First-principles data

## 2H-molybdenum(IV) sulfide (P63/mmc, No. 194), P-N pair (P_S–N_S), 2H polytype, at the measured lattice, charge 0, C3v symmetry, local vibrational mode: the 2nd highest of 2
DFT (r2SCAN) results
remark: the structure may be metastable in r2SCAN
harmonic ¹⁴N → ¹⁵N isotope shift for the defect N atom: -12.2 cm^-1

## 3C-carborundum, H-P pair (H_i–P_Si), 3C polytype, charge 0, C3v symmetry, local vibrational mode: the 2nd highest of 4 found about its light atoms
DFT (r2SCAN) results
remark: the defect has a further local mode, which wasn't calculated
change in harmonic wavenumber upon deuteration at the defect's H site: -346.6 cm^-1
harmonic H/D frequency ratio with the defect's H replaced by D: 1.333

## o-hafnium dioxide (Pca21, No. 29), H-Sr pair (H_i–Sr_Hf), charge -1, C1 symmetry, local vibrational mode: the 2nd highest of 3, a bend or wag of H across its bond to O
DFT (r2SCAN) results
remark: the structure may be metastable in r2SCAN
harmonic wavenumber shift Δν for ¹⁸O-for-¹⁶O substitution at one oxygen atom 0.97 Å from the defect's hydrogen: -3.6 cm^-1

## wurtzite zinc monoxide, Si-Li pair (Si_Zn–Li_Zn), charge +1, Cs symmetry, local vibrational mode: the 7th highest of 8 found about its light atoms, in a phonon gap
DFT (r2SCAN) results
remark: its lab check passed, but had no case like this; further local modes may be missing
harmonic wavenumber shift Δν for ¹⁸O-for-¹⁶O substitution at one oxygen atom 1.66 Å from the defect's silicon: -1.6 cm^-1

## α-quartz germanium oxide, H-vacancy pair (H_i–V_Ge), charge -3, C1 symmetry, local vibrational mode: the highest of 3, mainly a stretch of O-H
DFT (r2SCAN) results
remark: rough, as the stretch pulls hard on its neighbours
change in harmonic wavenumber upon deuteration at the defect's H site: -578.8 cm^-1
harmonic H/D frequency ratio with the defect's H replaced by D: 1.349
harmonic wavenumber shift Δν for ¹⁸O-for-¹⁶O substitution at one oxygen atom 1.05 Å from the defect's hydrogen: -10.6 cm^-1

## wurtzite GaN (P63mc), Cd on Ga's site next to interstitial F, charge -1, C1 but nearly Cs symmetry, local vibrational mode: the 5th highest of 8, mostly of atoms other than the defect's F, in a phonon gap
DFT (r2SCAN) results
remark: its lab check passed, but had no case like this
isotopic shift in harmonic frequency on replacing ¹⁴N with ¹⁵N at a site 2.34 Å from the defect's F: -12.0 cm^-1

## wurtzite aluminium nitride, Si-B pair (Si_Al–B_Al), charge 0, C1 symmetry, local vibrational mode: the 3rd highest of 3, mostly of atoms other than the defect's B and Si, in a phonon gap
DFT (r2SCAN) results
remark: its lab check passed, but had no case like this
¹¹B→¹⁰B isotope shift of the harmonic frequency for the defect's B atom: 2.7 cm^-1
isotopic shift in harmonic frequency on replacing ¹⁴N with ¹⁵N at a site 1.60 Å from the defect's B: -8.1 cm^-1

## zinc-blende aluminium arsenide (F-43m, No. 216), H-C pair (H_i–C_As), charge -2, C2v symmetry, local vibrational mode: the 4th highest of 14
DFT (r2SCAN) results
harmonic isotopic shift Δν relative to ¹²C on ¹³C labeling of the defect's C atom: -21.9 cm^-1

## zinc-blende indium monophosphide, P-Mg pair (P_In–Mg_In), charge 0, C1 symmetry, local vibrational mode: the 8th highest of 12 found about its light atoms, in a phonon gap
DFT (r2SCAN) results
remark: its lab check passed, but had no case like this; further local modes may be missing
²⁴Mg → ²⁶Mg isotope shift of the harmonic frequency (defect Mg atom substituted): -1.7 cm^-1

## hexagonal lanthanum(III) oxide (P-3m1, No. 164), Zr-Si pair (Zr_La–Si_La), charge +2, C1 but nearly Cs symmetry, local vibrational mode: the 2nd highest of 4 found about its light atoms
DFT (r2SCAN) results
remark: its lab check passed, but had no case like this
Δω_harm (²⁸Si→³⁰Si at defect Si): -11.8 cm^-1

## diamond-cubic germanium, S-Bi pair (S_Ge–Bi_Ge), at the measured lattice, charge -1, Cs symmetry, local vibrational mode: the highest of 2, an asymmetric Ge-S-Ge stretch
DFT (r2SCAN) results
vibrational isotope shift Δν in the harmonic approximation with the defect's S changed from ³²S to ³⁴S: -8.6 cm^-1

## cubic gallium monoarsenide, O-B pair (O_As–B_Ga), charge +1, Cs symmetry, local vibrational mode: the 3rd highest of 4
DFT (r2SCAN) results
remark: the structure may be metastable in r2SCAN
isotopic shift in harmonic frequency when the defect's ¹⁶O is replaced by ¹⁸O: -13.0 cm^-1
¹¹B→¹⁰B isotope shift of the harmonic frequency for the defect's B atom: 9.6 cm^-1